Simulation summary

amorphous InGaZnO4 of low density (5.24 g/cm³), O atom (bonded to 2 In and 2 Zn; 3.10 Å from the defect) at an O vacancy holding one H (charge +1; as H on metal; the missing O was bonded to 1 In, 1 Ga and 1 Zn; nearest metals In at 2.1 Å, Zn at 2.4 Å, Ga at 3.3 Å, In at 3.5 Å and Zn at 3.7 Å) by LAK on r2SCAN geometries (remark: such values missed their lab check; a learned potential made the glass; includes a lasting rearrangement of the glass) → oxygen-17 quadrupolar coupling C_Q -2.22 MHz